Calculated properties

DFT (PBEsol) run on InGaN2 [P3m1], ε_biax = +1.5% in the (11-20) plane finished: energy relative to the unstrained cell = 5.261 meV/atom, mean in-plane stress, positive in tension = 4.295 GPa
PET-OMat-S (machine-learned potential) run on cubic barium stannate, [110] axis strained uniaxially by -0.75% finished: energy relative to the unstrained cell = 0.578 meV/atom, uniaxial stress, positive in tension = -1.665 GPa
EAM (force field) run on eta2-AlCu [C2/m], -0.8% uniaxial strain along [100] finished: energy relative to the unstrained cell = 0.579 meV/atom, uniaxial stress, positive in tension = -1.696 GPa
MACE-MPA-0 (machine-learned potential) run on TiCo6Ge6 [P6/mmm], ε_biax = +2% in the (11-20) plane finished: energy relative to the unstrained cell = 10.96 meV/atom, mean in-plane stress, positive in tension = 6.458 GPa
PET-OMat-S (machine-learned potential) run on BaSr2Sn3O6 [C2], ε_biax = -1.2% in the (001) plane finished: energy relative to the unstrained cell = 1.211 meV/atom, mean in-plane stress, positive in tension = -0.849 GPa
MACE-MPA-0 (machine-learned potential) run on MgInAlO4 [R3m], [1-100] axis strained uniaxially by +2% finished: energy relative to the unstrained cell = 2.292 meV/atom, uniaxial stress, positive in tension = 3.196 GPa
Stillinger-Weber (force field) run on CdZn4S5 [R3m], [0001] axis strained uniaxially by +0.75% finished: energy relative to the unstrained cell = 0.307 meV/atom, uniaxial stress, positive in tension = 0.636 GPa
DFT (r2SCAN) run on NbCoTe2, 2D sheet, biaxially strained in plane by -2% finished: energy relative to the unstrained cell = 9.148 meV/atom, mean in-plane stress, positive in tension = -2.529 N/m